First-principles data

T1-phase NbNaO3 was studied in r2SCAN, where its net magnetic moment μ equals 0.00 μ_B/atom.
Within r2SCAN, NaTh4Se5 in I4/mmm is found to have a net magnetic moment μ of 0.00 μ_B/atom.
Within r2SCAN, Ni3PrSb2 in C2/m, no. 12 (remark: 4f moments left out; the magnetic order is undecided) is found to have a net magnetic moment μ of 0.03 μ_B/atom.
Within r2SCAN, GaZr3C4 in Pm-3m, no. 221 is found to have a net magnetic moment μ of 0.00 μ_B/atom.
TaY4N5 in I4, no. 79 was studied in r2SCAN, where its net magnetic moment μ equals 0.00 μ_B/atom.
Au5Pb in P-62m was studied in r2SCAN+rVV10, where its net magnetic moment μ equals 0.00 μ_B/atom.
NaZr3N4 in Pm-3m was studied in r2SCAN, where its net magnetic moment μ equals 0.00 μ_B/atom.
NiTlS in P2_1/c, no. 14 was studied in r2SCAN, where its net magnetic moment μ equals 0.00 μ_B/atom.
Sn2CoZr6 in P-62m, no. 189 was studied in r2SCAN, where its net magnetic moment μ equals 0.00 μ_B/atom.
Within r2SCAN, CdBaS2 in Pnma, no. 62 is found to have a net magnetic moment μ of 0.00 μ_B/atom.
Within r2SCAN+rVV10, MgCdS2 in R-3m is found to have a net magnetic moment μ of 0.00 μ_B/atom.
Pt5AgSe8 in F-43m, no. 216 was studied in r2SCAN, where its net magnetic moment μ equals 0.00 μ_B/atom.
Within r2SCAN+rVV10, RuGdO4 in C2/c, no. 15 is found to have a net magnetic moment μ of 0.00 μ_B/atom.
Within r2SCANh, Ca8Mg8SbO32As7F8 in C2, no. 5 is found to have a net magnetic moment μ of 0.00 μ_B/atom.
MoAlO3 in P2_1/m, no. 11 was studied in r2SCAN+U, where its net magnetic moment μ equals 0.00 μ_B/atom.
Y2MgO in R-3m was studied in r2SCAN, where its net magnetic moment μ equals 0.00 μ_B/atom.